First-principles data

Q: What does r²SCAN+rVV10 give for adsorbed TiCl₄ on bare Ag(111) (adsorbed as the whole molecule, 0.87 per square nanometre)?
A: The q_ads (Bader, net) is -0.51 e, the change in surface work function due to the adsorbate is 0.47 eV and the absolute value of the Hirshfeld magnetic moment on the adsorbate is 0.67 μB.

Task: estimate the DFT-r2SCAN result for an In atom (bonded to 5 O; to 6 O without the defect; 3.86 Å from the defect) at an O vacancy (charge +2; the missing O was bonded to 2 In and 2 Zn; nearest metals In at 2.1 Å, Zn at 2.4 Å, In at 2.6 Å, Zn at 2.8 Å and Zn at 2.8 Å) in amorphous In-Ga-Zn-O (In:Ga:Zn = 5:1:3) (remark: such values missed their lab check, which had only other elements; a learned potential made the glass; includes a lasting rearrangement of the glass).
Answer: ¹¹⁵In nuclear quadrupole coupling constant (C_Q) 191 MHz and electric field gradient asymmetry parameter 0.14

Q: What does r²SCAN on HSE06 geometries give for the (v_P–C_P) defect complex in zinc-blende indium(III) phosphide (charge +1, spin 1/2, about Cs symmetry, nucleus: In with 3 P at 2.53 to 2.54 Å, with the most spin) (remark: this charge is never the stable one; the isotropic part lacks core polarization; in a test radical the isotropic part was over 25% off the all-electron value)?
A: The ¹¹⁵In isotropic hyperfine constant is 556 MHz and the axial hyperfine parameter b for indium-115 (with A∥ = a + 2b) is 75.9 MHz.

Task: estimate the r²SCAN+rVV10 on rescaled rev-vdW-DF2 geometries result for N absorbed interstitially below the stepped Rh(211) surface (most stable subsurface site at depths of 2.15 to 4.3 Å, 1.4 N per nm²) (remark: the same calculation in rev-vdW-DF2 missed its lab check on pure metals; the slab may have a lower magnetic state).
Answer: incorporation energy of N with μ_N = E(NH₃) − 3/2 E(H₂) (gas-phase molecules, negative when exothermic) 2.63 eV and energy relative to adsorbed N 2.50 eV

Q: What does DFT-r2SCAN give for an In atom (bonded to 6 O at 2.07 to 2.34 Å) in amorphous In2O3 (defect-free, quenched sample 6) (remark: such values missed their lab check, which had only other elements; a learned potential made the glass)?
A: The ¹¹⁵In nuclear quadrupole coupling constant (C_Q) is 182 MHz and the electric field gradient asymmetry parameter is 0.57.

Task: estimate the HSE06 on r²SCAN geometries result for an O atom (bonded to 1 In and 3 Ga; 3.11 Å from the defect) at interstitial H (charge -1; as H on metal; nearest metals Ga at 1.6 Å, Zn at 1.8 Å, Ga at 3.1 Å, In at 3.2 Å and Ga at 3.3 Å) in amorphous In-Ga-Zn-O (In:Ga:Zn = 1:3:2) (remark: such values missed their lab check; a learned potential made the glass; usually not the lowest form at this charge; the sign means little, as η is near 1).
Answer: ¹⁷O quadrupolar coupling constant C_Q 3.36 MHz

Q: What does DFT-r2SCAN give for the Cl-O pair (Cl off-centre on a vacant Al site and interstitial O) in CuAl2 in I4/mcm (θ phase structure, 96-site supercell, 2.93 Å apart, sharing 2 host neighbours, Cl beside 3 Al and 2 Cu, O beside 4 Al)?
A: The shortest O-Al interatomic distance is 1.89 Å.

Task: estimate the ωB97M-V/SMD//B3LYP-D4 result for the first transition state in the aqueous cleavage of the Si-O bond of Si(OH)2F-OSi(OH)3 (a cluster model of SiO2) by HF (no further explicit waters, etchant at 1 mol/L, associative path; at this point: Si-F forms and H transfer).
Answer: WBI of the Si–O bond to the leaving group 0.78, IAO partial charge of the central Si 2.03 e, leaving-oxygen IAO charge -1.01 e and WBI(Si–F, forming) 0.17

Task: estimate the r²SCAN+rVV10 result for Ti-substituted 2H-MoTe₂ (P63/mmc, 4.17% of Mo replaced, N_Ti = 5.4×10²⁰ cm⁻³) (bulk layered crystal, periodic array of neutral dopants, at the undoped r2SCAN+rVV10 lattice, a competing form, site symmetry -6m2) (remark: not checked against measurements).
Answer: ΔE with respect to the energetically preferred structure of site symmetry mm2 0.06 eV, mean Ti nearest-neighbour bond length 2.746 Å, displacement Δr of Ti relative to the host lattice site 0.00 Å and total moment μ_tot per dopant 1.95 μB

Task: estimate the DD-PBE0 on HSE06 geometries result for the (Ge_Si–B_Si) defect complex in 4H-carborundum in P6₃mc (4H polytype, charge 0, spin 1/2, on the hexagonal site of Si and the hexagonal site of Si, about C1 symmetry, nucleus: Ge with 4 C at 1.96 to 1.98 Å, part of the defect, 3.66 Å from the atom with the most spin) (remark: the isotropic part lacks core polarization).
Answer: a_iso(⁷³Ge) 0.87 MHz and ⁷³Ge dipolar hyperfine constant T (A∥ = a_iso + 2T) -0.07 MHz

Task: estimate the r²SCAN molecular dynamics result for one impact of a neutral 50 eV Ar atom on Si(111):CH₃ (1 ML, atop every top Si) (normally incident, straight-line path 1.03 Å from one H at a height of 2.3 Å above the top and 1.30 Å from a second H at a height of 2.3 Å above the top, T_s = 0 K, depth positive into the host from its highest atom, negative above) (remark: one trajectory, not a mean).
Answer: projectile nearest-neighbour distance after 0.8 fs 2.96 Å, projectile nearest-neighbour distance after 5 fs 2.37 Å, projectile nearest-neighbour distance after 9.2 fs 1.86 Å, projectile nearest-neighbour distance after 13.5 fs 1.64 Å, projectile nearest-neighbour distance after 18 fs 1.53 Å and projectile nearest-neighbour distance after 22.7 fs 1.71 Å

Q: What does DFT-PBEsol give for polar orthorhombic (Pca21) HfO2 with Pr on 6.25% of the cation sites and compensating vacancies on 1.56% of the O sites (stress-free, one quasi-random Hf30Pr2O63 cell, uniform polarization reversal with the polar and spacer layers swapping roles) (remark: not checked against measurements)?
A: The E_reversed − E_initial (dopants fixed in place) is 24.0 meV per formula unit and the c-axis spontaneous polarization, half the polarization change on switching is 47.9 μC cm⁻².

Task: estimate the optB88-vdW//rev-vdW-DF2 result for the reaction 2 WOCl4(g) + 3 H2(g) → W(s) + WO2Cl2(g) + 6 HCl(g) (remark: this method missed its lab check, putting depositions too far uphill).
Answer: reaction energy from total electronic energies 2.28 eV, reaction free energy ΔG(T = 200 °C, p_i = 1 bar for each gas) 0.76 eV, reaction free energy ΔG(T = 300 °C, p_i = 1 bar for each gas) 0.45 eV and reaction free energy ΔG(T = 400 °C, p_i = 1 bar for each gas) 0.14 eV

Q: What does harmonic transition-state theory on rev-vdW-DF2 give for the elementary step CH₃CH₂OH* → CH₃CHOH* + H* on CH₂CHCH₂-covered Mo(110) with 2.7 preadsorbed CH₂CHCH₂ per nm² (slab cell with a surface area of 1.12 nm²) (remark: this method missed its lab check on clean surfaces' barriers)?
A: The log₁₀ of the forward rate constant k_f (s⁻¹) at 200 °C is 7.1, the log₁₀ of the forward rate constant k_f (s⁻¹) at 300 °C is 8.1, the log₁₀ of the forward rate constant k_f (s⁻¹) at 400 °C is 8.8 and the log10 of the backward rate constant in site⁻¹ s⁻¹ at 300 °C and unit coverages is 4.6.

Task: estimate the HSE06 on r²SCAN+rVV10 geometries result for 3.12 cat.% Sr-doped tetragonal HfO₂ (P42/nmc) with 1.56% compensating plus 1.56% uncompensated vacancies on the O sites (zero external stress, random alloy modelled by one Hf₃₁SrO₆₂ SQS) (remark: not checked against measurements; the tetragonal cell is distorted, and is tetragonal only on average).
Answer: energy of the highest filled state with respect to the polar Pca2_1 phase's, with the anions as the alignment reference 0.67 eV and conduction-band-minimum shift from the polar Pca21 phase's value, anion-aligned 0.67 eV

Q: What does DFT-r2SCAN give for B on Si's site with added H near the interface of pseudomorphic Si0.75Ge0.25 on Si(001) (0.7 Å into the Si from interface 1) (remark: one site in one model; a metastable level in HSE06; the passivant doesn't stay bonded at the defect; the same calculation in HSE06 missed its lab check)?
A: The -1/-2 trap level above the Si₀.₇₅Ge₀.₂₅ valence band edge is 0.26 eV.

Q: What does DFT-r2SCAN give for a Ga atom (bonded to 5 O at 1.86 to 2.07 Å) in amorphous In-Ga-O with In:Ga = 1:2 (undefected host, quenched structure no. 4) (remark: such values missed their lab check; a learned potential made the glass; the sign means little, as η is near 1)?
A: The ⁷¹Ga quadrupolar coupling constant C_Q is -26.5 MHz and the electric field gradient asymmetry parameter is 0.90.

Task: estimate the HSE06 on r²SCAN geometries result for an O atom (bonded to 2 In and 2 Zn; 2.84 Å from the defect) at interstitial H (charge -1; as H on metal; nearest metals Ga at 1.7 Å, Zn at 2.2 Å, In at 2.2 Å, Zn at 2.8 Å and In at 3.1 Å) in amorphous In-Ga-Zn-O (In:Ga:Zn = 1:1:2) (remark: such values missed their lab check; a learned potential made the glass; usually not the lowest form at this charge; the sign means little, as η is near 1).
Answer: ¹⁷O quadrupolar coupling constant C_Q 0.95 MHz

Q: What does HSE06 on r²SCAN geometries give for an O atom (bonded to 2 In and 2 Zn at 1.95 to 2.26 Å) in amorphous In-Ga-Zn-O (In:Ga:Zn = 2:1:3) (undefected host, quenched structure no. 3) (remark: such values missed their lab check; a learned potential made the glass)?
A: The ¹⁷O quadrupolar coupling constant C_Q is -2.79 MHz.

Q: What does binary-encounter-Bethe (BEB) theory on G0W0 levels//ωB97X-D3(BJ) give for gaseous ZnF(NH2) (name: amidofluorozinc) (remark: not checked against measurements)?
A: The ionization rate constant K_iz for Maxwellian electrons at T_e = 2 eV is 1.1e-16 m³/s, the ionization rate constant K_iz for Maxwellian electrons at T_e = 3 eV is 9.4e-16 m³/s, the ionization rate constant K_iz for Maxwellian electrons at T_e = 5 eV is 6.7e-15 m³/s and the ionization rate constant K_iz for Maxwellian electrons at T_e = 10 eV is 3.8e-14 m³/s.

Task: estimate the HSE06 ΔSCF on r²SCAN+rVV10 geometries result for a Hf atom (bonded to 4 N, and to 2 O of the surface) of intact adsorbed Hf(NMe2)4 on bare β-Ga2O3(010) (coverage 0.73 per nm²) (remark: its lab check passed, but had no case like this; the surface is metastable, as it has a lower form; partly dissociated, with a bond stretched by over 18%; its calibration, in a metal, may not carry over; a bond of the surface opens; less sure for a transition metal in a compound).
Answer: Hf 4f7/2 binding energy (referenced to the vacuum level of the adsorbate-free surface, calibrated to one measured line) 22.34 eV

Task: estimate the PBEsol ΔSCF on HSE06 geometries result for an N atom (bonded to 1 Si at 1.80 Å and 3 Ga at 2.00 to 2.02 Å; 3.3 Å from the defect's centre; 0.5 Å into the Al0.25Ga0.75N from the interface at the N face (000-1) of Al0.25Ga0.75N) at an N dangling bond (backed by two Al and one Ga) with O in place of the N (charge 0; 1.0 Å into the Al0.25Ga0.75N from the interface at the N face (000-1) of Al0.25Ga0.75N) in a stack of SiO₂ on polar-face Al₀.₂₅Ga₀.₇₅N (remark: atoms' shifts narrowly missed their lab check; one small model of the interface).
Answer: ΔBE (N 1s, same atom, with defect minus without) 0.12 eV, initial-state N 1s binding energy shift relative to the same atom in the defect-free structure 0.14 eV and final-state term of ΔE_B(N 1s) relative to the same atom in the defect-free model -0.02 eV

Task: estimate the DFT-HSE06 result for the (Ti_Mg–B_Mg) defect complex in rock-salt magnesia (charge -1, spin 1, about Cs symmetry, nucleus: Mg with 6 O at 1.96 to 2.14 Å, 6.64 Å from the atom with the most spin).
Answer: ²⁵Mg nuclear quadrupole coupling constant -9.33 MHz, asymmetry parameter η 0.06, net unpaired spin inside the atomic Voronoi polyhedron 0.004 electrons, s-orbital spin population in the atom's PAW sphere 0.001 electrons and PAW-sphere p spin population of the atom 0.001 electrons

Task: estimate the DFT-HSE06 result for interstitial H defect near the a-SiO₂/β-Ga₂O₃ interface with (010) orientation (distance to interface 1 = 3.4 Å, in a-SiO₂, CN(O) = 1 at q = +1, CN(Si) = 1 at q = -1) (remark: one site in one model; a metastable level; its depth differs with its charge; this method missed its lab check).
Answer: (0/-1) trap energy level above the β-Ga₂O₃ valence band (E_T − E_V) 2.66 eV, transition level below conduction band of β-Ga2O3 (0/-1) 1.53 eV, (0/-1) charge transition level above the a-SiO₂ VBM 3.05 eV and CTL (0/-1) depth below the a-SiO₂ CBM 4.42 eV

Q: What does PW6B95-D3(BJ)//ωB97X-D3(BJ) give for an intermediate of the gas-phase reaction CoCp(CO)2 + SiF(OSiH3)3 → CoF(CO)2 + Si(OSiH3)3(cyclo[CHCHCHCHCH]) (singlet, with both the old and the new bonds; second reactant: a molecular model of a fluoride; surface modeled: silica) (remark: not checked against measurements)?
A: The ΔH_298 with respect to the isolated reactants is 197.9 kJ/mol.

Task: estimate the binary-encounter-Bethe (BEB) theory on G0W0 levels//ωB97X-D3(BJ) result for gaseous FeS (name: iron monosulfide) (remark: not checked against measurements).
Answer: ionization rate constant K_iz for Maxwellian electrons at T_e = 2 eV 8.1e-16 m³/s, ionization rate constant K_iz for Maxwellian electrons at T_e = 3 eV 4.6e-15 m³/s, ionization rate constant K_iz for Maxwellian electrons at T_e = 5 eV 2.2e-14 m³/s and ionization rate constant K_iz for Maxwellian electrons at T_e = 10 eV 8.4e-14 m³/s

Q: What does r²SCAN+rVV10 give for the RuO₂/o-Hf₀.₅Zr₀.₅O₂/RuO₂ stack in short circuit ((001)-oriented Pca2_1 film, O-terminated (100) electrodes) (8 cation planes thick, ordered alloy, rutile RuO2 strained to fit the film, abrupt single-domain model, polarization counted from cubic fluorite, with 1/2 O added for each outermost cation at its top interface, polarized away from the top interface) (remark: not checked against measurements; sensitive to spin; the film became distorted at an interface)?
A: The D-field in the middle of the film is 25.5 μC cm⁻².

Task: estimate the B3LYP-D4/C-PCM with no outer waters result for VCl₅(H₂O)⁻ (aq) (octahedral, S = 1/2).
Answer: O–H bond length for the most positively charged H 0.972 Å, ZPVE 81.1 kJ/mol and CN of V 6

Task: estimate the HISS result for substitutional Fe on an Ga site with added H near the amorphous HfO₂/amorphous InGaZnO₄ interface (d_int = 2.9 Å (in a-InGaZnO₄, from interface #1)) (remark: one site in one model; not checked against measurements).
Answer: reaction energy for defect passivation using H₂ molecules as source or sink of atoms, Fermi level at the middle of the amorphous InGaZnO₄ band gap (exothermic negative) -2.35 eV

Task: estimate the harmonic transition-state theory on r²SCAN+rVV10//rev-vdW-DF2 result for the surface step RuF₅* + Al* → RuF₄* + AlF* on the Al-terminated RuAl(100) surface carrying 14.9 preadsorbed Al per nm² (slab cell with a surface area of 1.07 nm²) (remark: the same calculation in rev-vdW-DF2 missed its lab check on clean surfaces' barriers; the surface itself rearranges; it may split as it lands; the layer is metastable; the barrier may be too low, as DFT didn't follow the whole path; may be too fast, as any rise to the separated fragments isn't counted; further bonds break past the saddle).
Answer: log10 of the forward rate coefficient in s⁻¹ per surface site at 200 °C, for unit coverages of the reactants 6.7, log10 of the forward rate coefficient in s⁻¹ per surface site at 300 °C, for unit coverages of the reactants 7.9 and log10 of the forward rate coefficient in s⁻¹ per surface site at 400 °C, for unit coverages of the reactants 8.8

Task: estimate the PBEsol ΔSCF on r²SCAN geometries result for Be on Al's site next to interstitial H in wurtzite AlN in P63mc (charge 0, atom: N with 1 H at 1.02 Å and 3 Al at 1.89 Å, 1.0 Å from the defect) (remark: such values missed their lab check).
Answer: N 1s core-level shift relative to the perfect crystal 0.87 eV

Task: estimate the DFT-r2SCAN result for an added Si atom in trinickel silicide in Pm-3m (kick-out configuration on an Ni site).
Answer: relaxation volume in a 216-site supercell 21.0 Å³, separation between the defect atom and its nearest Ni neighbour 2.09 Å and Bader charge on the Si point-defect atom 0.79 e